Computed values

Calculations on a Zn atom (bonded to 3 O; 3.79 Å from the defect) at an O vacancy holding one H (charge -1; as H on metal; the missing O was bonded to 1 In, 1 Ga and 1 Zn; nearest metals In at 1.7 Å, Zn at 1.8 Å, Ga at 2.3 Å, In at 3.7 Å and In at 4.2 Å) in amorphous InGaZnO4 of low density (4.75 g/cm³) with HSE06 on r²SCAN geometries (remark: such values missed their lab check; a learned potential made the glass; metals trap two of the electrons, and in HSE06 such forms are almost never as stable as charge +1) yield a quadrupole coupling C_Q of ⁶⁷Zn of -54.9 MHz.